Simulation summary

formula	symmetry	method	remark	bulk modulus [GPa]
zirconium titanium silicide ZrTi$_{3}$Si$_{4}$	Pm	PET-MAD-S 1.6 (machine-learned potential)	-	136
Mg$_{2}$GeZnO$_{4}$	P4mm	SevenNet-l3i5 (machine-learned potential)	-	40
indium aluminum phosphide In$_{2}$AlP$_{3}$	I-4m2	DFT (LDA)	-	75
hafnium niobium nitride HfNb$_{7}$N$_{8}$	P2/m	PET-OMat-S (machine-learned potential)	-	278
Fe3Co5	Pm	MACE-MPA-0 (machine-learned potential)	doubtful	200
Mg$_{5}$S$_{4}$Se	R3m	PET-OMat-S (machine-learned potential)	-	52
intermetallic Zn$_{3}$Mn	Pm-3m	DFT-PBEsol	not the ground state	103
InAlNSb	P3m1	PET-OMat-S (machine-learned potential)	-	65